r2SCAN0 gives Sr3Al2Si3O12 (Ia-3d) a computed smallest valence-to-conduction band separation at the same k-point of 7.61 eV, a computed electronic band gap E_g with SOC included of 7.60 eV, a mass per unit volume of 4.46 g/cm³ and an energy above the convex hull of competing phases of 85 meV per atom. r2SCAN with the coupling to phonons predicts that Ti2O3 (C2/m) (spin-orbit: if heavy) has a γ (r2SCAN, with SOC correction if any) of 3.43 mJ/(mol K²). r2SCAN, from the Fermi surface predicts that B2 ScRu (Pm-3m) has a direction-averaged plasma frequency of 7.64 eV. HSE06 predicts that SmHgW2O8 (P-1) (remark: 4f levels left out) has a computed smallest valence-to-conduction band separation at the same k-point of 4.03 eV and a computed electronic band gap E_g with SOC included of 3.73 eV.